DFT results

| Crystal | Space group | Functional | Remark | ΔE<sub>mix</sub> vs. R-3m CuNiO<sub>2</sub> and R-3m CuAlO<sub>2</sub> [meV per atom] |
|---|---|---|---|---|
| monoclinic copper aluminum nickel oxide (Cu<sub>3</sub>AlNi<sub>2</sub>O<sub>6</sub>) | C2/m, no. 12 | PBEsol+U | doubtful: it includes the strain energy of another functional's geometry | -9.658 |